| Compound | Space group | System | Functional | Result |
|---|---|---|---|---|
| Al4NP2As | Amm2 | at 8 gigapascals | DFT (PBEsol) | mean atomic volume 16.7 Å³/atom |
| LaNaTa2O7 | I-4m2 | - | r2SCAN meta-GGA | E_f -3.18 eV atom⁻¹ |
| GeSi3O8 | C2 | +2.4% uniaxial strain along [010] | SevenNet-l3i5+D3(BJ) (machine-learned potential) | strain energy 1.259 meV/atom; uniaxial stress σ (positive in tension) 1.201 GPa |
| TaMoN2 | C2/m | -2.4% [010] uniaxial strain, lateral dimensions fixed | DFT (PBE) | DOS within ~0.4 eV of EF 0.378 states/eV per atom; strain energy 10.81 meV/atom; uniaxial stress σ (positive in tension) -13.80 GPa |